DFT results

Formula & Case & Theory & Remark & Result \\
\hline
Ta(OMe)5 adsorbed on α-cristobalite SiO2(101) with 4.9 single silanols per nm² & coverage 0.61 per nm², intact & HSE06-D3//r2SCAN+rVV10 & the same calculation in r2SCAN+rVV10 missed its lab check; counts from the monomer, though the vapour can be largely dimers & adsorption energy (negative if bound) -1.38 eV \\
RuF3 adsorbed on Ru(0001) & - & rev-vdW-DF2 & this method missed its lab check; some starts fell apart, so it may be short-lived & adsorption energy (negative if bound) -4.57 eV; formation energy (against Ru(s), HF(g) and H2(g)) -0.13 eV \\
AlMe2Cl adsorbed on Si(111), with one OH on each top Si atom & coverage 0.87 per nm², intact & RPA@PBEsol//r2SCAN+rVV10 & not checked against measurements; an idealized termination; counts from the monomer, though the vapour can be largely dimers & adsorption energy (negative if bound) -1.31 eV \\
adsorbed SiF(CH3)3 on Mo(110) & - & optB88-vdW//rev-vdW-DF2 & the same calculation in rev-vdW-DF2 missed its lab check & adsorption energy (negative if bound) -0.65 eV; formation energy (against CH4(g), SiH4(g), HF(g) and H2(g)) -1.41 eV \\
Cl adsorbed on the clean a-HfO2 surface & coverage 0.84 per nm² & ωB97M-V//r2SCAN+rVV10 & not checked against measurements; one small patch, and a learned potential made the glass & adsorption energy (negative if bound) -1.49 eV; adsorption energy (against half a free Cl2 molecule) -0.24 eV \\
O2 on CH2CHCH2/Ir(111) at a precoverage of 2.9 CH2CHCH2/nm² & 1.03 nm² cell & r2SCAN+rVV10//rev-vdW-DF2 & the same calculation in rev-vdW-DF2 missed its lab check on clean surfaces & adsorption energy (negative if bound) -1.82 eV; change in adsorption energy from the clean surface (positive if weaker) -0.27 eV \\
SiH2 adsorbate on a bare α-Al2O3(0001) slab & coverage 0.73 per nm², intact & r2SCAN+rVV10 & not checked against measurements; at best metastable, as a reacted form is lower in r2SCAN+rVV10 & adsorption energy (negative if bound) -2.51 eV \\
SiI2 adsorbed on Ru/Si-terminated CsCl-type RuSi(110) & - & optB88-vdW//rev-vdW-DF2 & the same calculation in rev-vdW-DF2 missed its lab check; some starts fell apart, so it may be short-lived & adsorption energy (negative if bound) -2.65 eV; formation energy (against HI(g), SiH4(g) and H2(g)) -2.78 eV \\
CH3CH(CH3)NC(CH3)NC(CH3)CH3/CoSi(100) with mixed Co/Si termination & - & RPBE//rev-vdW-DF2 & the same calculation in rev-vdW-DF2 missed its lab check & adsorption energy (negative if bound) -0.62 eV; formation energy (against CH4(g), NH3(g) and H2(g)) 8.70 eV \\
CH2NH adsorbed on N/Ti-terminated TiN(100) & - & RPBE//rev-vdW-DF2 & the same calculation in rev-vdW-DF2 missed its lab check & adsorption energy (negative if bound) -0.47 eV; formation energy (against CH4(g), NH3(g) and H2(g)) 1.98 eV \\
atomic nitrogen on the bare Ta(110) surface & coverage 0.81 per nm² & rev-vdW-DF2 & the same calculation in r2SCAN+rVV10 missed its lab check & adsorption energy (negative if bound) -8.23 eV; adsorption energy (against half a free N2 molecule) -3.07 eV \\
atomic Cl adsorbed on bare anatase TiO2(001) & coverage 0.78 per nm² & rev-vdW-DF2//r2SCAN+rVV10 & not checked against measurements; the real surface's reconstruction is left out; a bond of the surface opens & adsorption energy (negative if bound) -1.50 eV; adsorption energy (against half a free Cl2 molecule) -0.08 eV \\